Computed values

Crystal; Space group; System; Functional; Summed spin population Σρ(N) [electrons]; Summed spin population Σρ(Na) [electrons]; Summed spin population Σρ(O) [electrons]; Summed spin population Σρ(Zn) [electrons]
wurtzite ZnO; P63mc; N on O's site next to Na on Zn's site, charge +2, spin 1, about C1 symmetry; HSE06; 1.16; 0.01; 0.71; 0.12